cubic perovskite RbCaF<sub>3</sub>, neutral fluorine monovacancy (V<sub>F</sub>), calculated in a cell of 40 atoms
functional: r²SCAN+D3(BJ)-ATM
total magnetic moment per cell: 1 Bohr magnetons
largest local magnetic moment (spin contribution): 0.029 Bohr magnetons

hexagonal Gd<sub>2</sub>O<sub>3</sub> (space group P-3m1), lanthanum-for-gadolinium substitution (La<sub>Gd</sub>), 1 in every 12 substituted
functional: r²SCAN+D3(BJ)-ATM
total magnetic moment per cell: 77 Bohr magnetons
largest local magnetic moment (spin contribution): 6.835 Bohr magnetons

Cd2Zn3S3Te2 (space group R3m), Sb substituting for Te (site 2 of 2), 1 in 8
functional: r²SCAN+D3(BJ)-ATM
remark: doubtful: the moment doesn't fit the electron count, so bands are partly filled on this k-mesh
total magnetic moment per cell: 0.556 Bohr magnetons
largest local magnetic moment (spin contribution): 0.102 Bohr magnetons

trigonal SiC (space group P3m1), nitrogen-for-carbon substitution (N<sub>C</sub>) (site 4 of 5), 5% N doping
functional: PBEsol
remark: doubtful
total magnetic moment per cell: 0.109 Bohr magnetons
largest local magnetic moment (spin contribution): 0.005 Bohr magnetons

ZnWO4 (space group P2/c), P substituting for O (2-fold site), 1 in 16
functional: r²SCAN
total magnetic moment per cell: 1 Bohr magnetons
largest local magnetic moment (spin contribution): 0.318 Bohr magnetons

monoclinic Li<sub>5</sub>TaO<sub>5</sub> (space group C2/m), fluorine-for-oxygen substitution (F<sub>O</sub>) (site 2 of 3), 20% F doping
functional: PBE
remark: doubtful: the moment doesn't fit the electron count, so bands are partly filled on this k-mesh
total magnetic moment per cell: 0.773 Bohr magnetons
largest local magnetic moment (spin contribution): 0.098 Bohr magnetons

trigonal In<sub>2</sub>PAs (space group P3m1), neutral indium monovacancy (V<sub>In</sub>) (next to 1 As and 3 P), calculated in a cell of 36 atoms
functional: PBE+D3(BJ)
remark: doubtful: the moment doesn't fit the electron count, so bands are partly filled on this k-mesh
total magnetic moment per cell: 1.276 Bohr magnetons
largest local magnetic moment (spin contribution): 0.177 Bohr magnetons

MgS (space group P63mc), Li substituting for Mg (site 4 of 4), 1 in 24
functional: PBEsol
remark: doubtful: the moment doesn't fit the electron count, so bands are partly filled on this k-mesh
total magnetic moment per cell: 0.742 Bohr magnetons
largest local magnetic moment (spin contribution): 0.104 Bohr magnetons

Mn4Al11 (space group P-1), Zn substituting for Al (site 3 of 6), 1 in 22
functional: PBEsol
total magnetic moment per cell: 3 Bohr magnetons
largest local magnetic moment (spin contribution): 1.279 Bohr magnetons

rhombohedral Li<sub>2</sub>CdMn<sub>3</sub>O<sub>8</sub> (space group R-3m), beryllium-for-lithium substitution (Be<sub>Li</sub>), 1 in every 4 substituted
functional: PBE
total magnetic moment per cell: 17 Bohr magnetons
largest local magnetic moment (spin contribution): 2.418 Bohr magnetons

tetragonal Rb<sub>3</sub>Mn<sub>2</sub>Cl<sub>7</sub> (space group I4/mmm), oxygen-for-chlorine substitution (O<sub>Cl</sub>) (site 3 of 3), 7.14% O doping
functional: PBEsol+U
total magnetic moment per cell: 19 Bohr magnetons
largest local magnetic moment (spin contribution): 4.598 Bohr magnetons

tetragonal WO<sub>3</sub> (space group P-42<sub>1</sub>m), fluorine-for-oxygen substitution (F<sub>O</sub>) (next to 1 W), 1 in every 24 substituted
functional: r²SCAN
remark: doubtful
total magnetic moment per cell: 0.333 Bohr magnetons
largest local magnetic moment (spin contribution): 0.019 Bohr magnetons

tetragonal CuMnSb (space group I-4m2), neutral oxygen in an interstitial position (O<sub>i</sub>), calculated in a cell of 24 atoms
functional: HSE06
total magnetic moment per cell: 0.035 Bohr magnetons
largest local magnetic moment (spin contribution): 4.233 Bohr magnetons

monoclinic Ge<sub>3</sub>Si<sub>3</sub>N<sub>8</sub> (space group Pm), gallium-for-silicon substitution (Ga<sub>Si</sub>) (site 2 of 3), 1 in every 6 substituted
functional: r²SCAN
remark: doubtful
total magnetic moment per cell: 0.992 Bohr magnetons

ZnSnO3 (space group C2/m), N substituting for O (next to 2 Sn and 1 Zn), 16.7% N
functional: PBEsol+D3(BJ)
total magnetic moment per cell: 1 Bohr magnetons
largest local magnetic moment (spin contribution): 0.282 Bohr magnetons

rhombohedral InGa<sub>3</sub>P<sub>4</sub> (space group R3m), neutral gallium monovacancy (V<sub>Ga</sub>) (site 3 of 3), calculated in a cell of 32 atoms
functional: PBE+D3
total magnetic moment per cell: 1.013 Bohr magnetons
largest local magnetic moment (spin contribution): 0.454 Bohr magnetons

quartz-type BeF<sub>2</sub> (space group P3<sub>1</sub>21), gallium-for-beryllium substitution (Ga<sub>Be</sub>), 1 in every 9 substituted
functional: PBEsol
total magnetic moment per cell: 1 Bohr magnetons
largest local magnetic moment (spin contribution): 0.360 Bohr magnetons

monoclinic Cd<sub>3</sub>S<sub>2</sub>Se (space group Cm), neutral cadmium monovacancy (V<sub>Cd</sub>) (site 5 of 6), calculated in a cell of 36 atoms
functional: r²SCAN
remark: doubtful: the moment doesn't fit the electron count, so bands are partly filled on this k-mesh
total magnetic moment per cell: 1.009 Bohr magnetons
largest local magnetic moment (spin contribution): 0.178 Bohr magnetons

HfSSe, neutral Hf vacancy (next to 4 S and 2 Se) in a sheet, 36-atom cell
functional: SCAN
remark: doubtful: the moment doesn't fit the electron count, so bands are partly filled on this k-mesh
total magnetic moment per cell: 2.489 Bohr magnetons
largest local magnetic moment (spin contribution): 0.424 Bohr magnetons

orthorhombic Ba<sub>3</sub>Ti<sub>2</sub>O<sub>7</sub> (space group Fmm2), hydrogen-for-oxygen substitution (H<sub>O</sub>) (site 3 of 3), 1 in every 14 substituted
functional: r²SCAN
remark: doubtful: the moment doesn't fit the electron count, so bands are partly filled on this k-mesh
total magnetic moment per cell: 0.749 Bohr magnetons
largest local magnetic moment (spin contribution): 0.206 Bohr magnetons

Ba2YTaO6 (space group Fm-3m), W substituting for Ta, 1 in 4
functional: PBE
remark: doubtful
total magnetic moment per cell: 0.333 Bohr magnetons
largest local magnetic moment (spin contribution): 0.216 Bohr magnetons

In2SeS (space group P-6m2), Cd substituting for In (next to 1 In and 3 Se), 1 in 16
functional: PBE+D3(BJ)
remark: doubtful: the moment doesn't fit the electron count, so bands are partly filled on this k-mesh
total magnetic moment per cell: 0.555 Bohr magnetons
largest local magnetic moment (spin contribution): 0.022 Bohr magnetons

Na3AlP2 (space group C2/c), neutral Al vacancy, 24-atom cell
functional: PBEsol
total magnetic moment per cell: 2.999 Bohr magnetons
largest local magnetic moment (spin contribution): 0.218 Bohr magnetons

rhombohedral Ge<sub>4</sub>S<sub>7</sub>Se (space group R3m), neutral germanium monovacancy (V<sub>Ge</sub>) (next to 6 S), calculated in a cell of 24 atoms
functional: r²SCAN
remark: doubtful: the moment doesn't fit the electron count, so bands are partly filled on this k-mesh
total magnetic moment per cell: 3.664 Bohr magnetons
largest local magnetic moment (spin contribution): 0.301 Bohr magnetons

rhombohedral InGaP<sub>2</sub> (space group R3m), cadmium-for-indium substitution (Cd<sub>In</sub>) (site 1 of 2), 1 in every 8 substituted
functional: PBEsol
remark: doubtful
total magnetic moment per cell: 0.317 Bohr magnetons
largest local magnetic moment (spin contribution): 0.030 Bohr magnetons

trigonal In<sub>3</sub>GaTe<sub>4</sub> (space group P3m1), lead-for-indium substitution (Pb<sub>In</sub>) (site 2 of 3), 1 in every 12 substituted
functional: r²SCAN+rVV10
remark: doubtful: the moment doesn't fit the electron count, so bands are partly filled on this k-mesh
total magnetic moment per cell: 0.556 Bohr magnetons
largest local magnetic moment (spin contribution): 0.084 Bohr magnetons

orthorhombic GeSiO<sub>4</sub> (space group Cmmm), nitrogen-for-oxygen substitution (N<sub>O</sub>) (next to 1 Ge and 2 Si), 6.25% N doping, +1% biaxial strain in the (001) plane ({001} in the parent tetragonal cell)
functional: LDA
total magnetic moment per cell: 0.999 Bohr magnetons
largest local magnetic moment (spin contribution): 0.531 Bohr magnetons

monoclinic GaAl<sub>4</sub>P<sub>3</sub>As<sub>2</sub> (space group Cm), neutral arsenic self-interstitial (As<sub>i</sub>), calculated in a cell of 30 atoms
functional: SCAN
remark: doubtful
total magnetic moment per cell: 0.998 Bohr magnetons
largest local magnetic moment (spin contribution): 0.151 Bohr magnetons

HfZrO4 (space group P-4m2), neutral Hf vacancy, under +2.4% of biaxial strain in the (001) plane, 48-atom cell
functional: LDA
total magnetic moment per cell: 4 Bohr magnetons
largest local magnetic moment (spin contribution): 0.514 Bohr magnetons

rhombohedral ScInN<sub>2</sub> (space group R-3m), neutral indium monovacancy (V<sub>In</sub>), calculated in a cell of 28 atoms
functional: PBE
remark: doubtful
total magnetic moment per cell: 0.288 Bohr magnetons
largest local magnetic moment (spin contribution): 0.033 Bohr magnetons

K3ZnH5 (space group I4/mcm), Ba substituting for K (10-fold site), 1 in 12
functional: BLYP+D3
remark: doubtful
total magnetic moment per cell: 0.218 Bohr magnetons
largest local magnetic moment (spin contribution): 0.050 Bohr magnetons

tetragonal GeSi<sub>2</sub>N<sub>4</sub> (space group I-42d), neutral silicon monovacancy (V<sub>Si</sub>), calculated in a cell of 28 atoms
functional: PBE
total magnetic moment per cell: 4 Bohr magnetons
largest local magnetic moment (spin contribution): 0.470 Bohr magnetons